[DFT-PBEsol] scandium aluminum nitride (Sc5AlN6) (C2/m, No. 12), -0.5% biaxial strain in the (001) plane: distance from nitrogen to the furthest atom in its first coordination sphere = 2.249 Å, (001) out-of-plane strain = 0.314 %
[DFT-PBE] WHf3Se2Te6 (P3m1, No. 156): average DOS within approximately ±0.4 eV of the Fermi level = 0.414 states/eV per atom